Computed values

Formula  Symmetry  System  Theory  Remark  Electron affinity [eV]  experiment
Ga3PAs2  Imm2  (010) surface, 6.0 Å film  r²SCAN  -  4.76  -
TiGe2O6  C2  (001) surface, 5.9 Å film  HSE  -  4.54  -
Bi2Sb2Se3STe2  Pm  sheet, 1 layer  PBE+D3  doubtful  4.62  -
Al3P2As  Imm2  (010) surface, 11.7 Å film  GGA-PBE  -  4.40  -
K4IrO4(100)  I4/m, #87  11.7 Å thick layer  PW91  -  0.89  -
AuAlSe2  Pmn21  sheet, 1 layer  PBE+D3  doubtful  4.50  -
In2TeS  Pmn21  (100) surface, 4.3 Å film  GGA-PBEsol  -  4.33  -
rock-salt PbSe(110)  Fm-3m, #225  8.6 Å thick layer  WC  -  3.46  PbSe (Fm-3m): electron affinity 4.2 eV